DFT results

PBEsol+SOC run on Cu2O10P2U in C2/m finished: net spin moment = 0.00 μ_B/atom
DFT (r2SCAN) run on Cr2TeO6 in P42/mnm, spins alternating (100) planes finished: net spin moment = 0.00 μ_B/atom
r2SCAN+rVV10 run on Fe3Al4 in I4/mmm finished: net spin moment = 0.82 μ_B/atom
MS-PBEl run on MoPt2S6 in C2/m finished: net spin moment = 0.22 μ_B/atom
DFT-PBEsol run on CrMn4Nb5 in P4/mmm finished: net spin moment = 0.04 μ_B/atom
DFT (LDA) run on CuRuFeAl in F-43m finished: net spin moment = 0.66 μ_B/atom
MS0 run on Se8VW3 in P-6m2, +0.8% (10-10) biaxial strain finished: net spin moment = 0.08 μ_B/atom
r2SCAN-L run on Cd2MnO6Re in Fm-3m (remark: doubtful) finished: net spin moment = 0.15 μ_B/atom
DFT-PBEsol run on Fe4Ni3Pt2 in Imm2 finished: net spin moment = 1.51 μ_B/atom
hybrid DFT (HSE06) run on FeLuSi in I4/mmm (remark: doubtful: it relaxed to a cell whose proportions differ from the given one's by over 8%) finished: net spin moment = 1.13 μ_B/atom
OFR2 run on AlNi3U2 in P63/mmc finished: net spin moment = 0.44 μ_B/atom
rVV10+SOC run on A-cerium(III) oxide finished: net spin moment = 0.39 μ_B/atom
DFT (r2SCAN) run on Cs2Rh2NiS4 in Fmmm finished: net spin moment = 0.22 μ_B/atom
MVS run on BiFeSbSc3Ti3 in P-62c finished: net spin moment = 0.33 μ_B/atom
DFT (r2SCAN) run on CaFe5 in P6/mmm finished: net spin moment = 2.20 μ_B/atom
DFT-PBEsol run on MnPd9V2 in P4/mmm finished: net spin moment = 0.47 μ_B/atom
BLYP run on Ag2Ni7 in P-62m finished: net spin moment = 0.44 μ_B/atom
r2SCAN+SOC run on Pb2RuTaO6 in P4/mmm, at 10 GPa finished: net spin moment = 0.10 μ_B/atom
hybrid DFT (HSE06) run on La2Ni2O5 in C2/c, pressurized to 4 GPa finished: net spin moment = 0.22 μ_B/atom
DFT-PBEsol run on Fe2GeZn3 in P63/mmc finished: net spin moment = 0.81 μ_B/atom
DFT (r2SCAN) run on BaFeGeO6 in P312 finished: net spin moment = 0.22 μ_B/atom
MS-PBEl run on Cu2MnO6Te in R3 finished: net spin moment = 0.33 μ_B/atom
DFT (r2SCAN) run on Co2MnOs4Pd in I4/mmm (remark: doubtful: it relaxed to a cell whose proportions differ from the given one's by over 8%) finished: net spin moment = 0.98 μ_B/atom
DFT (LDA) run on AlCo5 in P-62m, -1% (0001) biaxial strain finished: net spin moment = 1.01 μ_B/atom
DFT-PBEsol run on MgTaCo2 in Fm-3m, on the lattice of MgTaRu2 finished: net spin moment = 0.25 μ_B/atom
DFT-PBEsol run on Ta3Nb2CrC6 in P3m1, -1.5% uniaxial strain along [1-100] finished: net spin moment = 0.13 μ_B/atom
DFT-PBEsol run on vanadium(III) oxychloride, ultrathin sheet, under an in-plane biaxial strain of +1.2% finished: net spin moment = 0.67 μ_B/atom
DFT-PBEsol run on Mn2Rh3Sb in P-3m1, (0001)-plane biaxial strain: +3%, cell clamped out of plane finished: net spin moment = 1.59 μ_B/atom
MS1 run on CmS2 in P21/m, uniaxial [001] strain of -1.6% finished: net spin moment = 0.00 μ_B/atom
LDA+U run on CrO3W in R-3c finished: net spin moment = 0.92 μ_B/atom
HISS run on Fe3SiO in Cmcm finished: net spin moment = 1.90 μ_B/atom
hybrid DFT (HSE06) run on CoFePd2 in Imm2, fixed Mn2FeCo cell finished: net spin moment = 1.45 μ_B/atom